Crystal, Space group, System, Functional, Result
Al2Ba3Si2(001) surface, #71, -, "BEEF-vdW, on RPBE's structures", BEEF-vdW hydrogen adsorption energy E_ads 0.02 eV; BEEF-vdW sulfur adsorption energy E_ads -2.62 eV; difference in adsorption energies ΔE_ads(H) − ΔE_ads(S) at the BEEF-vdW level 2.64 eV
Ni2Mn(116) surface, #141, -, "BEEF-vdW, on RPBE's structures", BEEF-vdW hydrogen adsorption energy E_ads -0.41 eV; BEEF-vdW nitrogen adsorption energy E_ads -0.46 eV; difference in adsorption energies ΔE_ads(H) − ΔE_ads(N) at the BEEF-vdW level 0.04 eV
HfTi4N6, Cmcm, (130) surface, "BEEF-vdW, on RPBE's structures", BEEF-vdW hydrogen adsorption energy E_ads -0.62 eV
Al2Fe3Si(10-12) surface, #164, -, "BEEF-vdW, on RPBE's structures", BEEF-vdW hydrogen adsorption energy E_ads -0.58 eV; BEEF-vdW sulfur adsorption energy E_ads -2.39 eV; difference in adsorption energies ΔE_ads(H) − ΔE_ads(S) at the BEEF-vdW level 1.80 eV
IrNi2(131) surface, #63, -, "BEEF-vdW, on RPBE's structures", BEEF-vdW hydrogen adsorption energy E_ads -0.42 eV; BEEF-vdW-computed energy of adsorption for CO -2.05 eV; BEEF-vdW adsorption energy of H relative to that of CO 1.63 eV
HfZrCuSi4, Cmcm, (061) surface, "BEEF-vdW, on RPBE's structures", BEEF-vdW hydrogen adsorption energy E_ads -0.53 eV
Sn3Cu10(10-10) surface, #176, -, "BEEF-vdW, on RPBE's structures", BEEF-vdW hydrogen adsorption energy E_ads -0.20 eV
A15 triniobium tin(100) surface, -, -, "BEEF-vdW, on RPBE's structures", BEEF-vdW hydrogen adsorption energy E_ads -0.84 eV; BEEF-vdW-computed energy of adsorption for OH -1.79 eV; BEEF-vdW adsorption energy of H relative to that of OH 0.95 eV
Zr5B6(010) surface, #65, -, "BEEF-vdW, on RPBE's structures", BEEF-vdW hydrogen adsorption energy E_ads -0.71 eV; BEEF-vdW-computed energy of adsorption for OH -2.05 eV; BEEF-vdW adsorption energy of H relative to that of OH 1.34 eV
Zr4YN4(310) surface, #87, -, "BEEF-vdW, on RPBE's structures", BEEF-vdW hydrogen adsorption energy E_ads -0.66 eV
Ga4Nb5(10-10) surface, #193, -, "BEEF-vdW, on RPBE's structures", BEEF-vdW hydrogen adsorption energy E_ads -1.10 eV; BEEF-vdW-computed energy of adsorption for OH -2.11 eV; BEEF-vdW adsorption energy of H relative to that of OH 1.01 eV
Mo3S4, R-3, (10-11) surface, "BEEF-vdW, on RPBE's structures", BEEF-vdW hydrogen adsorption energy E_ads 0.18 eV; BEEF-vdW-computed energy of adsorption for CO -1.20 eV; BEEF-vdW adsorption energy of H relative to that of CO 1.38 eV